First-principles data

PBE run on SnS2 in I-42d, (110) surface plane, 13.0 Å film finished: mean distance to the nearest neighbour = 2.385 Å, distance between the film's outermost nuclei = 12.71 Å, shortest distance between two atoms = 2.228 Å
PBE run on In4NP2As in R3m, (11-20) surface, 6.1 Å film finished: mean distance to the nearest neighbour = 2.414 Å, distance between the film's outermost nuclei = 4.927 Å, shortest distance between two atoms = 2.095 Å
PBEsol run on CoSi2, (111) thin film, about 9 Å thick, with Ta for the outermost Si finished: mean distance to the nearest neighbour = 2.313 Å, height between the outermost atoms = 8.064 Å, distance from a replaced site to the nearest atom of the rest of the film = 2.371 Å
PBE run on AuAg in R-3m, (11-20) surface plane, 8.8 Å film finished: mean distance to the nearest neighbour = 2.856 Å, distance between the film's outermost nuclei = 7.307 Å, shortest distance between two atoms = 2.832 Å
PBEsol run on PrAu2Al2 in P4/nmm, (100) surface, 4.4 Å film finished: mean distance to the nearest neighbour = 2.615 Å, distance between the film's outermost nuclei = 2.902 Å, shortest distance between two atoms = 2.502 Å
PBEsol run on NiAl3 in C2/m, (010) surface plane, 5.6 Å film finished: mean distance to the nearest neighbour = 2.520 Å, distance between the film's outermost nuclei = 4.389 Å, shortest distance between two atoms = 2.419 Å
PBE run on alpha-quartz GeO2, (0001) surface plane, 11.6 Å film finished: mean distance to the nearest neighbour = 1.771 Å, distance between the film's outermost nuclei = 8.913 Å, shortest distance between two atoms = 1.764 Å
PBE run on CsRbPtCl6 in F-43m, (110) surface plane, 11.0 Å film finished: mean distance to the nearest neighbour = 2.614 Å, distance between the film's outermost nuclei = 10.52 Å, shortest distance between two atoms = 2.338 Å
PBEsol run on AlIn5As6 in Cm, (010) surface plane, 12.8 Å film finished: mean distance to the nearest neighbour = 2.560 Å, distance between the film's outermost nuclei = 11.32 Å, shortest distance between two atoms = 2.461 Å
PBE run on YGa2, (11-20) thin film, about 13 Å thick, with Li for the outermost Ga finished: mean distance to the nearest neighbour = 2.697 Å, height between the outermost atoms = 11.61 Å, distance from a replaced site to the nearest atom of the rest of the film = 2.718 Å
PBE run on Ti2CN in P-3m1, (10-10) surface plane, 5.2 Å film finished: mean distance to the nearest neighbour = 2.054 Å, distance between the film's outermost nuclei = 3.723 Å, shortest distance between two atoms = 2.027 Å
PBEsol run on NaMnP in P4/nmm, (100) surface, 7.4 Å film finished: mean distance to the nearest neighbour = 2.472 Å, distance between the film's outermost nuclei = 6.025 Å, shortest distance between two atoms = 2.224 Å
PBE run on Pd2GeSi in Pmn21, (100) surface, 6.9 Å film finished: mean distance to the nearest neighbour = 2.432 Å, distance between the film's outermost nuclei = 5.174 Å, shortest distance between two atoms = 2.367 Å
PBE+D3(BJ) run on GeP in C2/m, nanosheet, 2 layers finished: mean distance to the nearest neighbour = 2.360 Å, height between the outermost atoms = 10.96 Å, mean spacing of the layers = 6.029 Å
PBEsol run on AlPb in C2/m, (100) surface, 10.6 Å film finished: mean distance to the nearest neighbour = 2.978 Å, distance between the film's outermost nuclei = 8.296 Å, shortest distance between two atoms = 2.847 Å
PBEsol run on ScBSe3 in I-4m2, (100) surface plane, 5.4 Å film finished: mean distance to the nearest neighbour = 2.226 Å, distance between the film's outermost nuclei = 3.954 Å, shortest distance between two atoms = 1.674 Å